hexagonal WN [P63mc, #186] by HISS (remark: doubtful: it includes the strain energy of another functional's geometry) => energy relative to the Cm structure 462.8 meV/atom